Calculated properties

* monoclinic ordered Ba0.5Ca0.5Se0.5Te0.5 [P2_1/m, monoclinic]: GLLB-SC hole mass (harmonic mean over directions) 0.511 m_e
* rhombohedral CsErS2 [R-3m, rhombohedral]: MACE-MPA-0 (machine-learned potential) volume 28.9 Å³/atom
* orthorhombic HfWSi [Pnma, orthorhombic]: DFT-r2SCAN (remark: doubtful: two programs disagree under PBEsol) extinction coefficient at 589 nm 2.807, extinction coefficient at 193 nm 2.030
* monoclinic MoTaO4 [P2/m, monoclinic]: rev-vdW-DF2 largest spin moment on one atom 2.245 μB
* orthorhombic Ti3Ge [Cmcm, orthorhombic]: DFT-PBEsol formation energy -0.48 eV/atom
* W2CoIr [Pmma], 1 + 1 superlattice: DFT-r2SCAN volume 14.0 Å³/atom
* hexagonal Hf2AgN [P6_3/mmc, hexagonal]: OFR2 volume 15.7 Å³/atom
* orthorhombic OsRuN4 [Pmn2_1, orthorhombic], 2 + 2 superlattice: DFT-r2SCAN bulk modulus 348 GPa
* monoclinic ordered Cd0.5Hg0.5AsP [C2, monoclinic], 1 + 1 superlattice: PET-OMAD-S (machine-learned potential) bulk modulus 43 GPa
* monoclinic VPdIr4 [C2/m, monoclinic]: DFT-PBEsol density of states within about 0.4 eV of the Fermi level 1.028 states/eV per atom
* trigonal CrMoCN [P-3m1, trigonal]: r2SCAN-L density of states within about 0.4 eV of the Fermi level 0.409 states/eV per atom
* tetragonal ordered BaMo0.5W0.5O4 [I-4, tetragonal], 1 + 1 superlattice: SevenNet-l3i5 (machine-learned potential) elastic Debye temperature 262.9 K